Calculated properties

Compound, Space group, Case, Theory, Result
monoclinic Nb₂Mo₃Te₁₀, C2/m, -, r2SCAN+D4, mean surface energy of the equilibrium shape 0.33 J/m²; share of the equilibrium shape on its main form of face 57 %; flatness of the equilibrium shape 3.36; elongation of the equilibrium shape 1.01; sphericity of the equilibrium shape 0.73; formation energy of a 5 nm particle -0.288 eV per atom
orthorhombic BaCu₂O₄, Imma, face: (0 3 1), r2SCAN+U, mean surface energy of the equilibrium shape 0.59 J/m²; share of the equilibrium shape on its main form of face 81 %; flatness of the equilibrium shape 1.01; sphericity of the equilibrium shape 0.75; formation energy of a 5 nm particle -1.289 eV per atom; share of the equilibrium shape on {031} 0.0 %